Compound & Symmetry & Theory & Formation energy [eV/atom] \\
\hline
Be$_{2}$CdSe$_{6}$Zn$_{3}$ & P3m1 & PBEsol & -0.6 \\
thallium(I) arsenate & P6$_{3}$ & PBEsol & -1.1 \\
BaCl$_{4}$Fr$_{2}$ & I4/mmm & MS0 & -2.3 \\
CdMgTe$_{4}$Zn$_{2}$ & R3m & r²SCAN & -0.7 \\
VW3 & Immm & PBEsol & -0.1 \\
Rh2As2SeS & P21 & HSE06 & -0.8 \\
ordered AlP$_{0.4}$Sb$_{0.6}$ & Imm2 & r²SCAN & -0.4 \\
C$_{4}$Si$_{2}$TaW & P3m1 & PBEsol & 0.1 \\
MgPb$_{2}$Se$_{5}$Sn$_{2}$ & R3m & rMS-RPBEl & -0.5 \\
CaCuZn2 & R3m & WC & -0.2 \\
Li$_{2}$S$_{2}$Sr & P$\bar{3}$m1 & LDA & -1.8 \\
As$_{3}$Ga$_{2}$In$_{2}$Sb & P3m1 & r²SCAN & -0.3 \\